DFT results

- wurtzite AlN in P63mc, As on Al's site, net spin 1 μB at charge +1 and 0 μB at charge 0: HISS (remark: one charge is never the lowest (negative U); such values missed their lab check) ΔE_rel at q = +1, initial geometry q = 0 1.54 eV, ΔE_rel at q = 0, initial geometry q = +1 1.59 eV
- cubic diamond (carbon), cobalt on a lattice site (Co_{C}), N↑ − N↓ equivalent to 2 μB at q = -1 and 3 μB at q = -2: r2SCAN (remark: such values missed their lab check) ΔE_rel at q = -1, initial geometry q = -2 0.18 eV, Huang–Rhys S of the final charge state -1 after a vertical transition at the geometry of charge state -2 3.4, ħΩ (charge -1, -1/-2 configuration coordinate) 53 meV, ΔE_rel at q = -2, initial geometry q = -1 0.19 eV, Huang–Rhys S of the final charge state -2 after a vertical transition at the geometry of charge state -1 3.6, ħΩ (charge -2, -1/-2 configuration coordinate) 53 meV
- InGaZnO4 (IGZO) in #10, aluminum substituting for zinc adjacent to lithium substituting for zinc (Al_{Zn}–Li_{Zn}), cation-ordered structure, total magnetic moment 1 μB for q = +1 and 0 μB for q = 0: HSE06 (remark: from an extrapolated curve; such values missed their lab check) ΔE_rel at q = +1, initial geometry q = 0 1.22 eV, Huang–Rhys S of the final charge state +1 after a vertical transition at the geometry of charge state 0 45
- zircon-type ZrSiO4, silicon monovacancy (V_{Si}), total spin moment of 0 μB in the -2 charge state and 1 μB in the -3 charge state, with a metastable structure in the -2 charge state: r2SCAN (remark: one charge is never the lowest (negative U); a lower electronic state was found; such values missed their lab check) ΔE_rel at q = -2, initial geometry q = -3 1.14 eV, ΔE_rel at q = -3, initial geometry q = -2 4.63 eV
- β-gallium oxide in #12, calcium substituting for gallium adjacent to a gallium monovacancy (Ca_{Ga}–V_{Ga}), on the 4-fold O-coordinated Ga site (mean Ga–O 1.84 Å) and the 6-fold O-coordinated Ga site (mean Ga–O 2.00 Å), magnetic moment 2 μB in the +2 charge state and 1 μB in the +1 state, metastable configuration for charges +2 and +1: r2SCAN (remark: one charge is never the lowest (negative U); the same atoms are lower as another defect; may be a broken-symmetry spin state; one charge would lose its carrier to a band; from an extrapolated curve; such values missed their lab check) ΔE_rel at q = +2, initial geometry q = +1 0.34 eV, Huang–Rhys S of the final charge state +2 after a vertical transition at the geometry of charge state +1 6.0
- α-alumina in #167, platinum at an interstitial site (Pt_{i}), total spin moment of 1 μB in the -1 charge state and 0 μB in the -2 charge state, with a metastable structure in the -1 charge state: HISS (remark: one charge is never the lowest (negative U); such values missed their lab check) ΔE_rel at q = -1, initial geometry q = -2 1.93 eV, ΔE_rel at q = -2, initial geometry q = -1 2.63 eV
- diamond cubic silicon, selenium on a lattice site adjacent to tellurium on a lattice site (Se_{Si}–Te_{Si}), N↑ − N↓ equivalent to 0 μB at q = +2 and 1 μB at q = +1: r2SCAN (remark: such values missed their lab check) ΔE_rel at q = +2, initial geometry q = +1 0.03 eV, Huang–Rhys S of the final charge state +2 after a vertical transition at the geometry of charge state +1 1.8, ħΩ (charge +2, +2/+1 configuration coordinate) 17 meV, ΔE_rel at q = +1, initial geometry q = +2 0.03 eV, Huang–Rhys S of the final charge state +1 after a vertical transition at the geometry of charge state +2 1.8, ħΩ (charge +1, +2/+1 configuration coordinate) 17 meV
- β-silicon nitride in #176, carbon substituting for silicon adjacent to titanium substituting for silicon (C_{Si}–Ti_{Si}), total spin moment of 0 μB in the 0 charge state and 1 μB in the -1 charge state, with a metastable structure in the 0 charge state: DD-r2SCAN (remark: such values missed their lab check) ΔE_rel at q = 0, initial geometry q = -1 0.74 eV, Huang–Rhys S of the final charge state 0 after a vertical transition at the geometry of charge state -1 9.4, ħΩ (charge 0, 0/-1 configuration coordinate) 69 meV, ΔE_rel at q = -1, initial geometry q = 0 0.76 eV, Huang–Rhys S of the final charge state -1 after a vertical transition at the geometry of charge state 0 9.8, ħΩ (charge -1, 0/-1 configuration coordinate) 67 meV
- rutile TiO2 in P42/mnm, Tc on Ti's site, net spin 0 μB at charge +3 and 1 μB at charge +2: HISS (remark: depends on the cell's size; such values missed their lab check) ΔE_rel at q = +3, initial geometry q = +2 1.00 eV, Huang–Rhys S of the final charge state +3 after a vertical transition at the geometry of charge state +2 16, ħΩ (charge +3, +3/+2 configuration coordinate) 55 meV, ΔE_rel at q = +2, initial geometry q = +3 1.02 eV, Huang–Rhys S of the final charge state +2 after a vertical transition at the geometry of charge state +3 17, ħΩ (charge +2, +3/+2 configuration coordinate) 53 meV
- monoclinic HfO2 in P21/c, interstitial Ni, net spin 0 μB at charge +2 and 1 μB at charge +1: r2SCAN (remark: such values missed their lab check) ΔE_rel at q = +2, initial geometry q = +1 1.18 eV, Huang–Rhys S of the final charge state +2 after a vertical transition at the geometry of charge state +1 23, ħΩ (charge +2, +2/+1 configuration coordinate) 45 meV, ΔE_rel at q = +1, initial geometry q = +2 1.19 eV, Huang–Rhys S of the final charge state +1 after a vertical transition at the geometry of charge state +2 26, ħΩ (charge +1, +2/+1 configuration coordinate) 41 meV
- quartz (silica) in #154, aluminum substituting for silicon adjacent to fluorine at an interstitial site (Al_{Si}–F_{i}), N↑ − N↓ equivalent to 1 μB at q = +1 and 0 μB at q = 0: r2SCAN (remark: the same atoms are lower as another defect; one charge would lose its carrier to a band; depends on the cell's size; from an extrapolated curve; such values missed their lab check) ΔE_rel at q = +1, initial geometry q = 0 0.40 eV, Huang–Rhys S of the final charge state +1 after a vertical transition at the geometry of charge state 0 5.7
- ordered Hf0.5Zr0.5O2 in #7, yttrium substituting for zirconium adjacent to hydrogen at an interstitial site (Y_{Zr}–H_{i}), N↑ − N↓ equivalent to 0 μB at q = 0 and 1 μB at q = -1: DD-r2SCAN (remark: one charge is never the lowest (negative U); such values missed their lab check) ΔE_rel at q = 0, initial geometry q = -1 1.28 eV, Huang–Rhys S of the final charge state 0 after a vertical transition at the geometry of charge state -1 24, ħΩ (charge 0, 0/-1 configuration coordinate) 48 meV, ħΩ (charge -1, 0/-1 configuration coordinate) 46 meV
- cubic boron nitride, native nitrogen interstitial (N_{i}), N↑ − N↓ equivalent to 1 μB at q = 0 and 0 μB at q = -1: DD-r2SCAN (remark: such values missed their lab check) ΔE_rel at q = 0, initial geometry q = -1 0.63 eV, Huang–Rhys S of the final charge state 0 after a vertical transition at the geometry of charge state -1 5.3, ħΩ (charge 0, 0/-1 configuration coordinate) 109 meV, ΔE_rel at q = -1, initial geometry q = 0 0.76 eV, Huang–Rhys S of the final charge state -1 after a vertical transition at the geometry of charge state 0 6.4, ħΩ (charge -1, 0/-1 configuration coordinate) 111 meV
- diamond-cubic germanium in #227, carbon on a lattice site adjacent to phosphorus on a lattice site (C_{Ge}–P_{Ge}), N↑ − N↓ equivalent to 1 μB at q = 0 and 0 μB at q = -1: r2SCAN (remark: the pair isn't bound at some charges; such values missed their lab check) ΔE_rel at q = 0, initial geometry q = -1 0.11 eV, Huang–Rhys S of the final charge state 0 after a vertical transition at the geometry of charge state -1 4.8, ħΩ (charge 0, 0/-1 configuration coordinate) 22 meV, ΔE_rel at q = -1, initial geometry q = 0 0.10 eV, Huang–Rhys S of the final charge state -1 after a vertical transition at the geometry of charge state 0 4.3, ħΩ (charge -1, 0/-1 configuration coordinate) 22 meV
- tungstenite (tungsten disulfide) in #194, hydrogen at an interstitial site (H_{i}), total spin moment of 0 μB in the +1 charge state and 1 μB in the 0 charge state, with a metastable structure in the +1 charge state: HSE06 (remark: from an extrapolated curve; such values missed their lab check) ΔE_rel at q = 0, initial geometry q = +1 0.72 eV
- bixbyite indium oxide in #206, technetium substituting for indium (Tc_{In}), In site in a shell of 6 O, mean radius 2.19 Å, charge states +2 and +1 with net moments of 2 μB and 3 μB respectively, the +1 state being metastable: r2SCAN (remark: such values missed their lab check) ΔE_rel at q = +2, initial geometry q = +1 0.90 eV, Huang–Rhys S of the final charge state +2 after a vertical transition at the geometry of charge state +1 21, ħΩ (charge +2, +2/+1 configuration coordinate) 37 meV, ħΩ (charge +1, +2/+1 configuration coordinate) 37 meV
- bixbyite yttrium oxide, aluminum substituting for yttrium (Al_{Y}), Y site surrounded by 6 O atoms averaging 2.28 Å away, m_tot(q = +1) = 1 μB, m_tot(q = 0) = 0 μB: r2SCAN (remark: from an extrapolated curve; such values missed their lab check) ΔE_rel at q = +1, initial geometry q = 0 0.69 eV, Huang–Rhys S of the final charge state +1 after a vertical transition at the geometry of charge state 0 17
- wurtzite GaN in P63mc, B on Ga's site next to Fe on Ga's site, net spin 5 μB at charge 0 and 4 μB at charge -1: HISS (remark: such values missed their lab check) ΔE_rel at q = 0, initial geometry q = -1 0.63 eV, Huang–Rhys S of the final charge state 0 after a vertical transition at the geometry of charge state -1 9.1, ħΩ (charge 0, 0/-1 configuration coordinate) 65 meV, ΔE_rel at q = -1, initial geometry q = 0 0.62 eV, Huang–Rhys S of the final charge state -1 after a vertical transition at the geometry of charge state 0 9.4, ħΩ (charge -1, 0/-1 configuration coordinate) 61 meV
- MgO (magnesium oxide) in #225, nitrogen substituting for oxygen (N_{O}), N↑ − N↓ equivalent to 2 μB at q = +1 and 1 μB at q = 0: HISS (remark: such values missed their lab check) ΔE_rel at q = +1, initial geometry q = 0 1.29 eV, Huang–Rhys S of the final charge state +1 after a vertical transition at the geometry of charge state 0 19, ħΩ (charge +1, +1/0 configuration coordinate) 59 meV, ΔE_rel at q = 0, initial geometry q = +1 1.39 eV, Huang–Rhys S of the final charge state 0 after a vertical transition at the geometry of charge state +1 20, ħΩ (charge 0, +1/0 configuration coordinate) 62 meV
- zinc-blende ZnS in #216, zinc monovacancy (V_{Zn}), N↑ − N↓ equivalent to 1 μB at q = -1 and 0 μB at q = -2: r2SCAN (remark: one charge is never the lowest (negative U); less sure for a partly filled level; such values missed their lab check) ΔE_rel at q = -1, initial geometry q = -2 0.14 eV, Huang–Rhys S of the final charge state -1 after a vertical transition at the geometry of charge state -2 4.8, ħΩ (charge -1, -1/-2 configuration coordinate) 18 meV, ΔE_rel at q = -2, initial geometry q = -1 0.15 eV, Huang–Rhys S of the final charge state -2 after a vertical transition at the geometry of charge state -1 5.2, ħΩ (charge -2, -1/-2 configuration coordinate) 21 meV
- zinc-blende Si0.5Ge0.5 in #216, silver substituting for silicon (Ag_{Si}), ordered-alloy cell, N↑ − N↓ equivalent to 2 μB with defect charge +1 and 1 μB with defect charge 0: HISS (remark: the spin is unsure; such values missed their lab check) ΔE_rel at q = +1, initial geometry q = 0 0.07 eV, Huang–Rhys S of the final charge state +1 after a vertical transition at the geometry of charge state 0 4.9, ħΩ (charge +1, +1/0 configuration coordinate) 15 meV, ΔE_rel at q = 0, initial geometry q = +1 0.07 eV, Huang–Rhys S of the final charge state 0 after a vertical transition at the geometry of charge state +1 4.9, ħΩ (charge 0, +1/0 configuration coordinate) 14 meV
- m-zirconia, native oxygen interstitial (O_{i}), N↑ − N↓ equivalent to 0 μB at q = 0 and 1 μB at q = -1: r2SCAN (remark: a lower electronic state was found; one charge is never the lowest (negative U); such values missed their lab check) ΔE_rel at q = 0, initial geometry q = -1 2.26 eV
- cassiterite (tin dioxide), palladium substituting for tin (Pd_{Sn}), N↑ − N↓ equivalent to 0 μB at q = 0 and 1 μB at q = -1: HSE06 (remark: such values missed their lab check) ΔE_rel at q = 0, initial geometry q = -1 1.07 eV, Huang–Rhys S of the final charge state 0 after a vertical transition at the geometry of charge state -1 18, ħΩ (charge 0, 0/-1 configuration coordinate) 54 meV, ħΩ (charge -1, 0/-1 configuration coordinate) 48 meV, FWHM at 0 K of the luminescence from hole capture by a centre of charge -1 0.56 eV
- 4H-SiC in P63mc, F on C's site next to a vacancy of C, on the quasi-cubic site of C and the quasi-cubic site of C, net spin 1 μB at charge +2 and 0 μB at charge +1, in a metastable form at charge +1: HISS (remark: such values missed their lab check) ΔE_rel at q = +2, initial geometry q = +1 0.55 eV, Huang–Rhys S of the final charge state +2 after a vertical transition at the geometry of charge state +1 11, ħΩ (charge +2, +2/+1 configuration coordinate) 46 meV, ΔE_rel at q = +1, initial geometry q = +2 0.60 eV, Huang–Rhys S of the final charge state +1 after a vertical transition at the geometry of charge state +2 10, ħΩ (charge +1, +2/+1 configuration coordinate) 52 meV
- zinc-blende indium phosphide in #216, silver substituting for indium (Ag_{In}), N↑ − N↓ equivalent to 1 μB at q = -1 and 0 μB at q = -2: r2SCAN (remark: such values missed their lab check) ΔE_rel at q = -1, initial geometry q = -2 0.09 eV, Huang–Rhys S of the final charge state -1 after a vertical transition at the geometry of charge state -2 6.4, ħΩ (charge -1, -1/-2 configuration coordinate) 11 meV, ΔE_rel at q = -2, initial geometry q = -1 0.10 eV, Huang–Rhys S of the final charge state -2 after a vertical transition at the geometry of charge state -1 6.7, ħΩ (charge -2, -1/-2 configuration coordinate) 12 meV
- Si2N2O in Cmc21, Ge on Si's site, net spin 1 μB at charge -1 and 0 μB at charge -2: DD-r2SCAN (remark: one charge is never the lowest (negative U); it has rearranged away from the named sites; the same atoms are lower as another defect; such values missed their lab check) ΔE_rel at q = -1, initial geometry q = -2 2.32 eV, ΔE_rel at q = -2, initial geometry q = -1 2.21 eV
- zinc-blende gallium arsenide in #216, silicon substituting for arsenic adjacent to an arsenic monovacancy (Si_{As}–V_{As}), N↑ − N↓ equivalent to 1 μB at q = +1 and 0 μB at q = 0: DD-r2SCAN (remark: one charge is never the lowest (negative U); from an extrapolated curve; such values missed their lab check) ΔE_rel at q = +1, initial geometry q = 0 0.72 eV
- ordered AlSb0.75As0.25 in #215, platinum at an interstitial site (Pt_{i}), atomically ordered alloy: r2SCAN+rVV10 with HSE06 band edges (remark: a lower state may be missing; unreliable, as a larger cell changes the relaxation energy greatly) relaxation energy for electron capture in charge state +1 0.18 eV, average vibrational quantum for electron capture by a centre of charge +1 27 meV
- A-type lanthanum oxide, chromium substituting for lanthanum (Cr_{La}), N↑ − N↓ equivalent to 5 μB at q = -2 and 4 μB at q = -3: r2SCAN (remark: one charge is never the lowest (negative U); the spin is unsure; it has rearranged away from the named sites; such values missed their lab check) ΔE_rel at q = -2, initial geometry q = -3 0.94 eV